Task: estimate the DFT (PBEsol) result for Sc2Zr2Se3S3 (Pm) (remark: doubtful).
Answer: density of electronic states g(E) within roughly 0.2 eV on either side of the Fermi level 0.271 states/eV per atom

Task: estimate the MACE-MPA-0 (machine-learned potential) result for Ti2Co3Ag2 (R3m).
Answer: ΔE_f 0.17 eV atom⁻¹

Task: estimate the PBEsol+DMFT result for ZFO (Imma).
Answer: calculated band gap 3.98 eV
Measurements on ZnFe2O4 (Fd-3m) find a band gap of 1.9 eV (approximate value).

Task: estimate the PET-OMat-S (machine-learned potential) result for Ge₅Hf₄V₂ (Ibam) (remark: without LO-TO splitting).
Answer: ω_max(Γ) 293 cm-1

Q: What does DFT (PBEsol) give for Bi₂CaSr₂ (Cmc2₁) ((001)-plane biaxial strain: +3%)?
A: The mean atomic volume is 37.0 Å3/atom.

Task: estimate the DFT (r2SCAN) result for C₁₀H₁₀FeN₄O₁₀ (P-1) (pressurized to 1.5 GPa).
Answer: average electron effective mass 3.31 m_e

Task: estimate the SG4 result for strontium zirconium selenide (Pnma) (uniaxial strain ∥ [001]: -1%) (remark: doubtful: the gap is so narrow that the bands may be crossed or inverted).
Answer: calculated smallest direct gap 0.112 eV

Task: estimate the v2-sregTM result for Hf₃O₈W (Immm).
Answer: density of electronic states g(E) within roughly 0.4 eV on either side of the Fermi level 0.511 states/eV per atom

Q: What does EAM (force field) give for nickel trialuminide (Pmmm)?
A: The mean atomic volume is 13.9 Å3/atom.

Q: What does DFT (r2SCAN) give for PtCoNi (P3m1)?
A: The polycrystalline transverse sound velocity is 2.264 km/s and the θ_D from elastic constants is 326.4 K.

Q: What does r²SCAN+rVV10 give for B₅Ga₃N₆Sb₂ (Pm) (lattice fixed to that of Al₃B₅N₆Sb₂) (remark: doubtful: a control may not isolate what it is meant to, or may not be quite as described)?
A: The avg. NN distance r_NN is 1.585 Å and the average distance from the Ga site to the atoms in its nearest-neighbour shell is 1.889 Å.

Q: What does PET-OMat-S (machine-learned potential) give for Al₂CoRh (Pm-3m)?
A: The ΔE_f is -0.83 eV atom⁻¹.

Q: What does PET-OMat-S (machine-learned potential) give for Mg2Hg2ZnS5 (R3m)?
A: The Hill shear modulus is 19.43 GPa, the isotropic Young's modulus in the Voigt–Reuss–Hill (VRH) scheme is 52.09 GPa, the C11 is 84.00 GPa, the C12 is 40.03 GPa, the C13 is 36.61 GPa and the C33 is 94.44 GPa.

Q: What does BEEF-vdW give for KRhCl6 (R-3)?
A: The mean atomic volume is 26.7 Å3/atom.

Task: estimate the AM05 result for AlNi₄Pt₃ (Pmm2).
Answer: calculated band gap 0.00 eV

Task: estimate the r²SCAN+D3(BJ) result for C₂I₆Sc₆Si (C2/m) (remark: doubtful).
Answer: average electron effective mass 0.57 m_e